{"compound": "hexagonal GaN", "system": "Sc incorporated on the Ga sublattice next to a N vacancy defect, spin state with total moment 0 μB for defect charge +3 and 1 μB for defect charge +2, metastable form of the defect at charge +3", "method": "HISS", "remark": "the pair isn't bound at some charges; this method missed its lab check", "triple donor level (3+/2+) above E_v [eV]": 0.54, "triple donor level (3+/2+) below E_c [eV]": 3.52}
{"compound": "anatase (TiO₂)", "system": "B incorporated on the O sublattice", "method": "r²SCAN with HSE06 band edges + a hydrogenic model with r²SCAN's band mass", "remark": "the host's gap is unsure", "donor level (+/0) above E_v [eV]": 3.63, "donor level (+/0) below E_c [eV]": 0.00}
{"compound": "Al7BN8", "space_group": "Cm", "system": "C on N's site, an ordered alloy, on the 2a site with 1 B + 3 Al neighbours at a mean 1.83 Å", "method": "G0W0@r²SCAN + r²SCAN relaxation energies", "remark": "the host's gap may be too narrow; not converged with the cell's size; not checked against measurements", "transition level (2+/0) above E_v [eV]": 1.51, "acceptor level (0/-) above E_v [eV]": 1.91}
{"compound": "an adatom of Ni on free-standing monolayer 1T-SnSe2", "method": "rev-vdW-DF2", "remark": "such values missed their lab check", "double donor level (2+/+) above E_v [eV]": -0.57, "double donor level (2+/+) below E_c [eV]": 1.29, "(+2/+1) charge transition level relative to the vacuum level [eV]": -6.75, "donor level (+/0) above E_v [eV]": 0.11, "donor level (+/0) below E_c [eV]": 0.61, "(+1/0) charge transition level relative to the vacuum level [eV]": -6.07}
{"compound": "α-As2Te3", "space_group": "C2/m", "system": "interstitial C", "method": "DFT-HSE06", "remark": "a lower state may be missing; spin-orbit coupling matters here, and is left out; this method missed its lab check", "donor level (+/0) above E_v [eV]": 0.49, "donor level (+/0) below E_c [eV]": 0.27}
{"compound": "3C-SiC", "space_group": "F4̄3m, #216", "system": "P interstitial defect", "method": "DD-RSH-CAM", "remark": "a lower state may be missing; a charge may not be stable; this method missed its lab check", "double donor level (2+/+) above E_v [eV]": 1.38, "double donor level (2+/+) below E_c [eV]": 1.06, "acceptor level (0/-) above E_v [eV]": 2.43, "acceptor level (0/-) below E_c [eV]": 0.02}
{"compound": "Re on Hf's site in free-standing monolayer 1T-HfSe2", "method": "r²SCAN+rVV10 + spin-orbit coupling", "remark": "such values missed their lab check", "acceptor level (0/-) above E_v [eV]": 0.69, "acceptor level (0/-) below E_c [eV]": 0.09, "(0/-1) charge transition level relative to the vacuum level [eV]": -5.02, "double acceptor level (-/2-) above E_v [eV]": 1.08, "double acceptor level (-/2-) below E_c [eV]": -0.29, "(-1/-2) charge transition level relative to the vacuum level [eV]": -4.64}
{"compound": "ZrO2", "space_group": "P42/nmc", "system": "Ni on Zr's site", "method": "r²SCAN with HSE06 band edges", "remark": "less sure for a partly filled d or f shell; a charge may not be stable; the host's gap may be too narrow; this method missed its lab check", "transition level (5+/4+) above E_v [eV]": 0.93, "transition level (5+/4+) below E_c [eV]": 4.78}
{"compound": "w-AlN", "system": "Li incorporated on the Al sublattice, most stable configuration of each charge state", "method": "DFT-r2SCAN", "remark": "not checked against measurements", "double acceptor level (-/2-) above E_v [eV]": 1.36, "pressure coefficient of the energy separation from the VBM up to the (-1/-2) level [meV/GPa]": 3, "pressure coefficient of the energy separation from the (-1/-2) level up to the CBM [meV/GPa]": 39}
{"compound": "ferroelectric LiTaO3", "space_group": "R3c", "system": "Sb on Ta's site", "method": "r²SCAN with HSE06 band edges + a polaron self-interaction correction", "remark": "the host's gap is unsure", "donor level (+/0) above E_v [eV]": 0.95, "donor level (+/0) below E_c [eV]": 4.49}
{"compound": "Al₃YN₄", "space_group": "Cm, #8", "system": "Ti incorporated on the Y sublattice, ordered alloy", "method": "DFT-HSE06", "remark": "less sure for a partly filled d or f shell; the host's gap may be too narrow; this method missed its lab check", "donor level (+/0) above E_v [eV]": 3.35, "donor level (+/0) below E_c [eV]": 0.39}
{"compound": "diamond cubic Si", "space_group": "Fd-3m", "system": "Te on Si's site, in its lowest form at each charge", "method": "DD-r²SCAN", "donor level (+/0) above E_v [eV]": 0.94, "pressure coefficient of the energy separation from the VBM up to the (+1/0) level [meV/GPa]": -11, "pressure coefficient of the energy separation from the (+1/0) level up to the CBM [meV/GPa]": -6, "expt.": "Si (Fd-3m): defect level below the conduction band 202 meV (for Te, donor, thermal ionisation energy)"}
{"compound": "InSb-I", "system": "Zn incorporated on the In sublattice", "method": "DD-RSH-CAM + a hydrogenic model with r²SCAN's band mass", "remark": "an unsure finite-size correction; spin-orbit coupling matters here, and is left out; this method missed its lab check", "acceptor level (0/-) above E_v [eV]": 0.02, "acceptor level (0/-) below E_c [eV]": 0.42, "expt.": "InSb (F-43m): defect level above the valence band 0.0091 eV (for Zn, acceptor), defect level above the valence band 0.0099 eV (for Zn, acceptor)"}
{"compound": "HfZrO4", "space_group": "Cmmm", "system": "W on Hf's site", "method": "DD-RSH-CAM", "remark": "spin-orbit coupling matters here, and is left out; less sure for a partly filled d or f shell", "double donor level (2+/+) above E_v [eV]": 3.60, "double donor level (2+/+) below E_c [eV]": 2.85, "donor level (+/0) above E_v [eV]": 4.20, "donor level (+/0) below E_c [eV]": 2.25, "acceptor level (0/-) above E_v [eV]": 4.72, "acceptor level (0/-) below E_c [eV]": 1.73}
{"compound": "beta-Ga2O3", "space_group": "C2/m", "system": "Sn on Ga's site, on the 4i site with 6 O neighbours at a mean 2.00 Å", "method": "r²SCAN with HSE06 band edges + a hydrogenic model with r²SCAN's band mass", "remark": "the host's gap may be too narrow; this method missed its lab check", "donor level (+/0) above E_v [eV]": 4.17, "donor level (+/0) below E_c [eV]": 0.03, "expt.": "Ga2O3 (β, C2/m): defect level below the conduction band 10 meV, or 0.01 eV (for Sn, donor, activation energy)"}
{"compound": "interstitial tungsten embedded within a suspended 2H-phase WS₂ monolayer subjected to 2% equibiaxial tension", "method": "dielectric-dependent range-separated hybrid r²SCAN", "remark": "the same atoms are lower as another defect; such values missed their lab check", "donor level (+/0) above E_v [eV]": 0.46, "donor level (+/0) below E_c [eV]": 1.96, "(+1/0) charge transition level relative to the vacuum level [eV]": -5.86}
{"compound": "monolayer puckered SnSe (free-standing) containing Se_Sn", "method": "r²SCAN+rVV10 + spin-orbit coupling", "remark": "the same atoms are lower as another defect; one charge is never the lowest in HSE06 (negative U); such values missed their lab check", "donor level (+/0) above E_v [eV]": -0.11, "donor level (+/0) below E_c [eV]": 1.41, "(+1/0) charge transition level relative to the vacuum level [eV]": -4.75}
{"compound": "HfO₂", "space_group": "Pca2₁, #29", "system": "F incorporated on the O sublattice next to Ti incorporated on the Hf sublattice, most stable configuration of each charge state", "method": "DFT-HSE06", "remark": "not checked against measurements", "acceptor level (0/-) above E_v [eV]": 4.89, "pressure coefficient of the energy separation from the VBM up to the (0/-1) level [meV/GPa]": 24, "pressure coefficient of the energy separation from the (0/-1) level up to the CBM [meV/GPa]": -15}
{"compound": "2H-WSe₂", "system": "Au interstitial defect", "method": "DFT-HSE06", "remark": "a lower state may be missing; spin-orbit coupling matters here, and is left out; less sure for a partly filled d or f shell; a charge may not be stable; this method missed its lab check", "donor level (+/0) above E_v [eV]": 1.21, "donor level (+/0) below E_c [eV]": 0.30, "acceptor level (0/-) above E_v [eV]": 1.28, "acceptor level (0/-) below E_c [eV]": 0.23}
{"compound": "wurtzite InN", "space_group": "P63mc", "system": "interstitial B", "method": "r²SCAN with HSE06 band edges + a hydrogenic model with r²SCAN's band mass", "remark": "an unsure finite-size correction; a lower state may be missing; this method missed its lab check", "triple donor level (3+/2+) above E_v [eV]": 0.63, "triple donor level (3+/2+) below E_c [eV]": 0.05, "double donor level (2+/+) above E_v [eV]": 0.66, "donor level (+/0) above E_v [eV]": 0.67}
{"compound": "zinc blende Si₀.₅Ge₀.₅", "system": "Mn incorporated on the Si sublattice, alloy with ordered site occupancies, energetically preferred defect structure taken separately for each charge", "method": "DD-r²SCAN", "remark": "not checked against measurements", "double acceptor level (-/2-) above E_v [eV]": 0.72, "pressure coefficient of the energy separation from the VBM up to the (-1/-2) level [meV/GPa]": 12, "pressure coefficient of the energy separation from the (-1/-2) level up to the CBM [meV/GPa]": -28}
{"compound": "rutile SnO2", "space_group": "P42/mnm", "system": "interstitial K", "method": "DD-RSH-CAM + a hydrogenic model with r²SCAN's band mass", "remark": "a lower state may be missing; the host's gap may be too wide; this method missed its lab check", "donor level (+/0) above E_v [eV]": 4.12, "donor level (+/0) below E_c [eV]": 0.03}
{"compound": "N_O in amorphous In-Zn oxide (In:Zn = 1:2)", "system": "O site originally coordinated by two Zn at 1.95 and 2.03 Å and two In at 2.12 and 2.51 Å", "method": "DFT-r2SCAN", "remark": "a learned potential made the glass; not checked against measurements, and a related check on crystals missed; one site in one model; includes a lasting rearrangement of the glass", "transition level (+/-) above E_v [eV]": 0.87}
{"compound": "corundum (Al₂O₃)", "system": "N incorporated on the O sublattice next to a H interstitial defect, most stable configuration of each charge state", "method": "HSEsol", "remark": "the pair may not be bound; not checked against measurements", "transition level (0/2-) above E_v [eV]": 6.95, "pressure coefficient of the energy separation from the VBM up to the (0/-2) level [meV/GPa]": 17, "pressure coefficient of the energy separation from the (0/-2) level up to the CBM [meV/GPa]": 33}